First-principles data

* ScGaN2 (Amm2): PET-OMAD-S (machine-learned potential) E_f -1.08 eV/atom